DFT results

r2SCAN run on carbon at the Σ5 (210)[001] symmetric tilt grain boundary in fcc copper, area per solute atom of 0.86 nm² (remark: only its sign was checked against measurements) finished: Rice-Wang change in the work of separation per solute atom (negative if embrittling) (solute at its most stable site on either fracture surface) = 0.11 eV, change in the work of separation per area (solute at its most stable site on either fracture surface) = 0.02 J/m²
PBEsol run on O at the Σ13 (31-40)[0001] symmetric tilt grain boundary in hcp Ru, area per solute atom of 0.83 nm² (remark: only its sign in r2SCAN was checked against measurements) finished: Rice-Wang change in the work of separation per solute atom (negative if embrittling) (solute at its most stable site on either fracture surface) = -2.38 eV
RPBE run on S_Al substitution at the CSL Σ7 (321)[-111] symmetric tilt boundary in RuAl (CsCl structure), area per solute atom of 1.00 nm² (remark: not checked against measurements) finished: Rice-Wang change in the work of separation per solute atom (negative if embrittling) (solute at its most stable site on either fracture surface) = -1.08 eV
r2SCAN run on Cu substituting for Sc at the Σ5 (310)[001] symmetric tilt grain boundary in L12 Al3Sc, one solute atom per 1.06 nm² (remark: not checked against measurements) finished: Rice-Wang change in the work of separation per solute atom (negative if embrittling) (solute at its most stable site on either fracture surface) = -0.49 eV, change in the work of separation per area (solute at its most stable site on either fracture surface) = -0.07 J/m², free-surface segregation energy from a substitutional site in bulk Al3Sc (negative if bound) (solute at its most stable site on either fracture surface) = -1.50 eV
RPBE run on Re at the Σ13 (431)[-111] symmetric tilt grain boundary in bcc Mo, one solute atom per 1.01 nm² (remark: only its sign in r2SCAN was checked against measurements) finished: Rice-Wang change in the work of separation per solute atom (negative if embrittling) (solute at its most stable site on either fracture surface) = 0.23 eV
r2SCAN run on manganese segregated at the Cu(111)∥C-terminated 3C-SiC(-1-1-1) coincidence interface, A = 0.72 nm² per solute, coincidence lattice of 13:9 surface meshes, azimuthal rotation 13.9°, SiC strained by -1.4% and -1.4% (remark: this method missed its lab check; an idealized interface, with no sites tried inside the SiC) finished: Rice-Wang change in the work of separation per solute atom (negative if embrittling) (solute on the Cu fracture surface) = 0.61 eV, change in the work of separation per area (solute on the Cu fracture surface) = 0.14 J/m²
PBEsol run on Ti substituting for Cu at the (112)[1-10] symmetric tilt grain boundary in θ-CuAl2, one solute atom per 0.83 nm² (remark: not checked against measurements; the fracture surfaces are metastable) finished: Rice-Wang change in the work of separation per solute atom (negative if embrittling) (solute left where the cleavage finds it) = 0.58 eV
PBEsol run on H segregated at the Σ3 (112)[1-10] symmetric tilt grain boundary in fcc Ir, area per solute atom of 0.72 nm² (remark: only its sign in r2SCAN was checked against measurements) finished: Rice-Wang change in the work of separation per solute atom (negative if embrittling) (solute at its most stable site on either fracture surface) = -1.13 eV
r2SCAN run on Mn substituting for Al at the Σ5 (310)[001] symmetric tilt grain boundary in NiAl with the CsCl structure, area per solute atom of 0.78 nm² (remark: not checked against measurements; the host has moments that may be an artifact) finished: Rice-Wang change in the work of separation per solute atom (negative if embrittling) (solute at its most stable site on either fracture surface) = -0.16 eV, change in the work of separation per area (solute at its most stable site on either fracture surface) = -0.03 J/m², free-surface segregation energy from a substitutional site in bulk NiAl (negative if bound) (solute at its most stable site on either fracture surface) = -0.30 eV
PBEsol run on O in an interstitial site at the commensurate RuAl(110)/TiN(111) interface with Ti termination on the TiN side, A = 1.64 nm² per solute, coincidence lattice of 13:21 surface meshes, azimuthal rotation 11.3°, TiN strained by 1.7% and -1.2% (remark: the same calculation in r2SCAN missed its lab check; an idealized interface, with no sites tried inside the TiN; the conductor would break within itself first) finished: Rice-Wang change in the work of separation per solute atom (negative if embrittling) (solute on the RuAl fracture surface) = -0.08 eV
r2SCAN run on C11b MoSi2 (103)[010] symmetric tilt grain boundary containing interstitial B, area per solute atom of 0.99 nm² (remark: not checked against measurements) finished: Rice-Wang change in the work of separation per solute atom (negative if embrittling) (solute left where the cleavage finds it) = -1.67 eV, change in the work of separation per area (solute left where the cleavage finds it) = -0.27 J/m², free-surface segregation energy from an interstitial site in bulk MoSi2 (negative if bound) (solute left where the cleavage finds it) = -2.57 eV